First-principles data

* monoclinic Cd5MgS6 (space group #8): PBE+D3 average electron effective mass 0.15 m_0
* HfGe2Si3N8 (space group C2), -1% biaxial strain in the (001) plane: DFT (r2SCAN) average electron effective mass 0.45 m_0